DFT results

With r2SCAN+rVV10, we obtain for Na2Pt(OH)6 in R-3 a net magnetic moment of 0.0 μB per atom.